DFT results

Crystal	Symmetry	System	Method	Remark	Result
HfW3O8	C2/m	-	DFT-PBE	-	density of states within about 0.4 eV of the Fermi level 0.433 states/eV per atom; shear modulus (Hill average) 118.6 GPa; Young's modulus (Hill average) 308.8 GPa
TiZrSi4	C2/m	-	TPSS	-	density of states within about 0.4 eV of the Fermi level 0.307 states/eV per atom
V4MgCoO8	F-43m	on the lattice of CoMgCr4O8	AM05	-	density of states within about 0.4 eV of the Fermi level 0.687 states/eV per atom; spin polarisation near the Fermi level -13.15 %; largest spin moment on one atom 2.170 μB
Sn2Cu3Li	P-3m1	-	DFT-PBEsol	-	density of states within about 0.4 eV of the Fermi level 0.376 states/eV per atom
TiHf2N3	P2/m	-	WC	-	density of states within about 0.4 eV of the Fermi level 0.364 states/eV per atom
Re3NbS4Te4	R3m	-	r²SCAN+SOC	-	density of states within about 0.4 eV of the Fermi level 0.366 states/eV per atom
WMo2VTe8	Pm	-	DFT-PBE	-	density of states within about 0.4 eV of the Fermi level 0.359 states/eV per atom
cobalt digermanide	Cmce	+1% biaxial strain in the (001) plane, other dimensions held	AM05	-	density of states within about 0.4 eV of the Fermi level 0.433 states/eV per atom
Mg2Cu4S3Se3	P3m1	-	DFT-PBEsol	-	density of states within about 0.4 eV of the Fermi level 0.667 states/eV per atom
MoWTe4	P21/m	+3% shear strain between [100] and [010]	PBE+D3(BJ)	-	density of states within about 0.4 eV of the Fermi level 0.334 states/eV per atom; energy relative to the unstrained cell 3.664 meV/atom; shear stress 1.603 GPa
TaPI	P3m1	-	PBE+D3(BJ)	doubtful	density of states within about 0.4 eV of the Fermi level 0.507 states/eV per atom
Sn4S3Se3Te2	P3m1	on the lattice of Mo4S3Se3Te2	PBE+D3(BJ)	-	density of states within about 0.4 eV of the Fermi level 0.455 states/eV per atom
Mo3Ta3C4	P3m1	+1.6% biaxial strain in the (0001) plane	DFT (LDA)	-	density of states within about 0.4 eV of the Fermi level 0.479 states/eV per atom
Mo2Ta2SeTe7	Pm	+0.75% biaxial strain in the (001) plane	r²SCAN+rVV10	-	density of states within about 0.4 eV of the Fermi level 0.417 states/eV per atom; energy relative to the unstrained cell 0.873 meV/atom; mean in-plane stress, positive in tension 0.889 GPa
Ti2TaBa3O9	P4/mmm	-	DFT (r2SCAN)	-	density of states within about 0.4 eV of the Fermi level 0.165 states/eV per atom; largest spin moment on one atom 0.379 μB
MoSnInYS8	I-4m2	at 3 GPa	DFT-PBE	doubtful	density of states within about 0.4 eV of the Fermi level 0.146 states/eV per atom